DFT results

compound; system; method; remark; result
cation–anion codoped Pca2₁ HfO₂ (Ta on 3.12% of cation sites, N on 1.56% of anion sites); unstressed, one Hf₃₁TaO₆₃N special quasi-random structure, single-domain, long axis labelled 1, positive 3 along the polarization relative to the fluorite parent phase; PBEsol; not checked against measurements; "piezoelectric coefficient e33 -1.29 C/m²; piezoelectric coefficient e31 -1.64 C/m²; piezoelectric coefficient e32 -1.44 C/m²; piezoelectric coefficient e15 -0.26 C/m²; piezoelectric coefficient e24 0.71 C/m²"
Li and Al co-doped wurtzite ZnO (4.17% and 4.17% of cation sites, respectively); zero stress, single Zn₄₄Li₂Al₂O₄₈ SQS, monodomain state; PBEsol; not checked against measurements; "piezoelectric coefficient e33 1.22 C/m²; piezoelectric coefficient e31 -0.63 C/m²; piezoelectric coefficient e15 -0.48 C/m²; clamped-film piezoelectric coefficient e31,f -1.24 C/m²"
Zn and V co-doped wurtzite AlN (16.7% and 8.33% of cation sites, respectively); zero stress, single Al₃₆Zn₈V₄N₄₈ SQS, monodomain state; r²SCAN+rVV10; "not checked against measurements; the gap is narrow, which makes responses unsure"; "piezoelectric coefficient e33 1.39 C/m²; piezoelectric coefficient e31 -0.48 C/m²; piezoelectric coefficient e15 -0.23 C/m²; clamped-film piezoelectric coefficient e31,f -0.93 C/m²"
sulfur-substituted ZnO in the wurtzite structure at an anion-site concentration of 4.17%; no applied stress or strain, Zn₄₈O₄₆S₂ cell, mono-domain; HSE06; not checked against measurements; "piezoelectric coefficient e33 1.13 C/m²; piezoelectric coefficient e31 -0.54 C/m²; piezoelectric coefficient e15 -0.42 C/m²; clamped-film piezoelectric coefficient e31,f -1.07 C/m²"
wurtzite Al₀.₆₇Sc₀.₃₃N carrying Mg on the cation sublattice at 8.33% site occupancy and O on the anion sublattice at 8.33% site occupancy; zero stress, single Al₂₈Sc₁₆Mg₄N₄₄O₄ SQS, monodomain state; LDA; not checked against measurements; "piezoelectric coefficient e33 3.27 C/m²; piezoelectric coefficient e31 -0.91 C/m²; piezoelectric coefficient e15 -0.24 C/m²; clamped-film piezoelectric coefficient e31,f -3.76 C/m²"
Mg and Hf co-doped wurtzite Al₀.₇₅Sc₀.₂₅N (8.33% and 8.33% of cation sites, respectively); zero stress, single Al₂₈Sc₁₂Hf₄Mg₄N₄₈ SQS, monodomain state; PBEsol; not checked against measurements; "piezoelectric coefficient e33 2.97 C/m²; piezoelectric coefficient e31 -0.79 C/m²; piezoelectric coefficient e15 -0.25 C/m²; clamped-film piezoelectric coefficient e31,f -3.20 C/m²"
polar orthorhombic (Pca21) Hf0.5Zr0.5O2 with Te on 3.12% of the cation sites; stress-free, one quasi-random Zr16Hf15TeO64 cell, single domain, axis 1 the long one and 3 along the polarization as counted from fluorite; r²SCAN+rVV10; not checked against measurements; "piezoelectric coefficient e33 -1.33 C/m²; piezoelectric coefficient e31 -1.60 C/m²; piezoelectric coefficient e32 -1.51 C/m²; piezoelectric coefficient e15 -0.25 C/m²; piezoelectric coefficient e24 0.67 C/m²"
wurtzite GaN with Ca on 8.33% of the cation sites and Ge on 8.33% of the cation sites; stress-free, one quasi-random Ga40Ca4Ge4N48 cell, single domain; r2SCAN; not checked against measurements; "piezoelectric coefficient e33 0.75 C/m²; piezoelectric coefficient e31 -0.38 C/m²; piezoelectric coefficient e15 -0.31 C/m²; clamped-film piezoelectric coefficient e31,f -0.60 C/m²"